DFT results

crystal; space group; system; theory; remark; result
HPbOI; Pnma; (010) surface, 10.4 Å film; r²SCAN+rVV10; -; conduction band minimum below the vacuum level 2.39 eV
Ga₂GeRh₂; No. 164; (101̄0)-oriented surface, 10.7 Å thick film; N12; -; density of electronic states g(E) within roughly 0.2 eV on either side of the Fermi level 0.553 states/eV per atom
ScFeCo2Sb2; Pmn21; (010) surface, 8.2 Å film; LDA; doubtful: it includes the strain energy of another functional's geometry; surface energy per unit area 1.93 J m⁻²
Ca2LaNi; P4mm; (110) surface, 7.5 Å film; MACE-MPA-0 (machine-learned potential); -; surface energy per unit area 0.50 J m⁻²
AgBaBiS₃; No. 11; neutral barium antisite on the bismuth site, 24 atoms per supercell; DD-r²SCANH; -; calculated HOMO-LUMO gap 0.000 eV
CaPRh; No. 198; -; PBEsol; -; density of electronic states g(E) within roughly 0.4 eV on either side of the Fermi level 0.309 states/eV per atom
Zr4AlAs; P4/mcc; -; PET-OMAD-S (machine-learned potential); -; incompressibility 101 GPa
AlCr₄; No. 87; (110)-oriented surface, 13.6 Å thick film; rMGGAC; -; calculated Eg 0.00 eV
AlGa₃P₃Sb; No. 160; -; HSE06; -; cell volume per atom 22.4 Å3/atom
SnZr₂; No. 194; -; BEEF-vdW; -; density of electronic states g(E) within roughly 0.4 eV on either side of the Fermi level 0.689 states/eV per atom
Co2GaAl; Fm-3m; (110) surface, 8.0 Å film; r2SCAN; -; density of electronic states g(E) within roughly 0.2 eV on either side of the Fermi level 0.637 states/eV per atom
Al₆Fe; No. 63; tin incorporated on the aluminum sublattice (site 1 of 3), 1/24 substitution; PBEsol; -; substitution energy 0.96 eV